Computed values

GGA-PBEsol run on CuIr₂W in P4/mmm, tetragonal finished: min. optical phonon freq. at Γ (imag. as negative) = 105.6 cm⁻¹, ρph(300 K) in the ab plane = 10.98 μΩ cm, phonon-limited resistivity along the c axis at 300 K = 17.88 μΩ cm, electron-phonon mass enhancement parameter λ = 0.541, 300 K electron mean free path = 5.210 nm
PET-OMat-S (machine-learned potential) run on L12 Pd₃Ti, cell parameters taken from TiZn₃ finished: min. optical phonon freq. at Γ (imag. as negative) = 127.9 cm⁻¹
PET-MAD-S 1.6+D3(BJ) (machine-learned potential) run on ZnGeN₂ in R-3m, rhombohedral, biaxially strained by -3.6% in the (0001) plane, cell otherwise fixed finished: min. optical phonon freq. at Γ (imag. as negative) = 137.4 cm⁻¹
SevenNet-0 (machine-learned potential) run on AgMo₃ in Cmmm, orthorhombic finished: min. optical phonon freq. at Γ (imag. as negative) = -26.87 cm⁻¹